[DFT-PBEsol] CdNb2O6 in C2/m, -2.4% (001) biaxial strain: V/N = 12.8 Å³ per atom